| formula | case | theory | remark | result |
|---|---|---|---|---|
| the gas-phase dissociative ionization e⁻ + FeO(OH)2 → FeO(OH)⁺ + OH + 2 e⁻ | - | r2SCAN-D4//ωB97X-D3(BJ) | not checked against measurements | 0 K thermochemical limit for the reaction 12.60 eV |
| alpha-trisilicon tetranitride | arsenic on the nitrogen site, substitutional on Wyckoff letter c (multiplicity 6), silicon coordination number 3, mean neighbour distance 1.73 Å | r2SCAN with HSE06 band edges | - | ZPL position for electron capture by a center of charge +1 4.77 eV; Franck–Condon shift for electron capture at charge +1 0.78 eV; ⟨ħω⟩ (e⁻ capture, initial q = +1) 79 meV; lower limit on the Huang–Rhys factor for electron capture by a center of charge +1 9.9; classical NMP barrier (e⁻ capture, initial charge state +1) 5.07 eV; free-to-bound emission linewidth at 300 K (electron capture in charge state +1) 0.61 eV |
| the reaction Hf(Cp)* → Hf(cyclo[CCHCHCHCH])* + H* on Si-terminated HfSi(210) (axes b < c < a) | - | optB88-vdW//rev-vdW-DF2 | the same calculation in rev-vdW-DF2 missed its lab check | reaction barrier measured from the adsorbed reactant 1.00 eV |
| NH3-covered Rh(211) | 1.07 nm² surface supercell | r2SCAN+rVV10//rev-vdW-DF2 | the slab's lower magnetic state isn't used | average adsorption energy per adsorbate at a coverage of 0.9 nm⁻² (negative if bound) -1.32 eV; average adsorption energy per adsorbate at a coverage of 3.7 nm⁻² (negative if bound) -1.14 eV; average adsorption energy per adsorbate at a coverage of 5.6 nm⁻² (negative if bound) -0.97 eV; average adsorption energy per adsorbate at a coverage of 7.5 nm⁻² (negative if bound) -0.81 eV |